We ran r²SCAN+rVV10 on Ag2CeCl8 (No. 15) and found that its average volume of silver atoms by Bader partitioning is 19.0 Å3, its average volume of cerium atoms by Bader partitioning is 17.8 Å3 and its average volume of chlorine atoms by Bader partitioning is 29.5 Å3. We ran r2SCAN on CuPd<sub>6</sub>Ta (P4/mmm) and found that its average volume of tantalum atoms by Bader partitioning is 12.5 Å3, its average volume of palladium atoms by Bader partitioning is 15.6 Å3 and its average volume of copper atoms by Bader partitioning is 11.9 Å3. We ran r2SCAN on Nb<sub>3</sub>BaS<sub>6</sub> (P6<sub>3</sub>/mcm) and found that its average volume of barium atoms by Bader partitioning is 30.1 Å3, its average volume of niobium atoms by Bader partitioning is 13.2 Å3 and its average volume of sulfur atoms by Bader partitioning is 26.0 Å3. When ordered CuTe<sub>0.5</sub>Se<sub>0.5</sub> (R3m) is calculated with r2SCAN, the average volume of copper atoms by Bader partitioning is 15.2 Å3, the average volume of tellurium atoms by Bader partitioning is 32.0 Å3 and the average volume of selenium atoms by Bader partitioning is 27.1 Å3. We ran r²SCAN+rVV10 on Tl<sub>3</sub>ICl<sub>2</sub> (Immm) and found that its average volume of thallium atoms by Bader partitioning is 32.8 Å3, its average volume of iodine atoms by Bader partitioning is 48.0 Å3 and its average volume of chlorine atoms by Bader partitioning is 33.3 Å3. When Al<sub>2</sub>Ga<sub>3</sub>Zn<sub>2</sub> (Immm) is calculated with r2SCAN, the average volume of zinc atoms by Bader partitioning is 17.0 Å3, the average volume of gallium atoms by Bader partitioning is 20.1 Å3 and the average volume of aluminum atoms by Bader partitioning is 13.1 Å3. When IrGaS (Pmn2<sub>1</sub>) is calculated with r2SCAN, the average volume of gallium atoms by Bader partitioning is 13.8 Å3, the average volume of iridium atoms by Bader partitioning is 18.3 Å3 and the average volume of sulfur atoms by Bader partitioning is 16.8 Å3. We ran r²SCAN+rVV10 on niobium pentaiodide (P-1) and found that its average volume of niobium atoms by Bader partitioning is 14.3 Å3 and its average volume of iodine atoms by Bader partitioning is 43.3 Å3.